First-principles data

Compound	Symmetry	System	Method	Remark	Result
Cu2ZrS3	-	sheet	r²SCAN	-	computed largest gap near E_F 0.851 eV; computed energy gap between occupied and unoccupied states 0.851 eV
ordered In₀.₅Ga₀.₅S	I4/mcm, #140	neutral gallium vacancy, 32-atom host supercell, chemical potentials taken from the elemental phases	GGA-PBEsol	-	defect formation enthalpy ΔH_f 3.3 eV
Ca₂Zn₃Ge	Pmc2₁, #26	-	HISS	-	average DOS within approximately ±0.4 eV of the Fermi level 0.263 states/eV per atom
PtCu₃Al₃	R3m, #160	mercury at the aluminum position (next to 9 Al and 3 Pt), 1 of 12 replaced	GAM	doubtful: it includes the strain energy of another functional's geometry	substitution energy 2.3 eV
ScGe (001) surface	I4₁/amd, #141	10.0 Å thin film	GGA-PBEsol	-	average DOS within approximately ±0.2 eV of the Fermi level 0.767 states/eV per atom
Mg₈Ag₂In (010) surface	Imm2, #44	7.1 Å thin film	HISS	-	E_vac − E_F 3.6 eV
Mg₂Zn₅O₇	Cm, #8	neutral oxygen vacancy (site 5 of 7), calculated in a cell of 28 atoms	HSE	-	computed largest gap near E_F 2.713 eV; computed energy gap between occupied and unoccupied states 2.713 eV
V4Mo3Co	P4/mmm	Ta substituting for Mo (8-fold site), 1 in 12	GGA-PBEsol	-	substitution energy 0.2 eV
orthorhombic CdP₂	-	cobalt at the phosphorus position (site 2 of 2), 1 of 16 replaced	r²SCAN	-	substitution energy 2.7 eV
HfPt₂Si₂	I4/mmm, #139	neutral hafnium vacancy, calculated in a cell of 25 atoms	MS1	-	average DOS within approximately ±0.4 eV of the Fermi level 0.520 states/eV per atom
Rh₃Cu₇ (110) surface	C2/m, #12	14.1 Å thin film	HSE	-	average DOS within approximately ±0.2 eV of the Fermi level 0.462 states/eV per atom
Mg₃Y₃IrPt₂	P31m, #157	neutral magnesium vacancy, calculated in a cell of 27 atoms	r²SCAN	-	average DOS within approximately ±0.4 eV of the Fermi level 0.601 states/eV per atom
TiCr₂	Fd-3m, #227	antimony at the chromium position, 1 of 16 replaced	DFT-LDA	-	average DOS within approximately ±0.4 eV of the Fermi level 0.832 states/eV per atom
Y3Ru2Al9	Immm	-	DFT-LDA	-	average DOS within approximately ±0.4 eV of the Fermi level 0.417 states/eV per atom
InGa₅TeSe₅	-	neutral selenium vacancy (site 1 of 5) in a sheet, calculated in a cell of 36 atoms	DFT-LDA	-	ionization potential (IP) 5.4 eV
CaPdAl₆	P4/mmm, #123	indium at the palladium position, 1 of 4 replaced	r²SCAN	-	unit cell dimension a 4.268 angstrom; lattice parameter c 8.696 angstrom; average distance from the dopant site to its 8 nearest neighbors 2.770 angstrom; relative variation of the volume per atom 2.632 %